Computed values

compound; space group; system; functional; theoretical band gap Eg [eV]
CuSe₂Sr; Cmcm, no. 63; +2.4% biaxial strain in the (001) plane, other dimensions held; PBEsol+DMFT; 0.00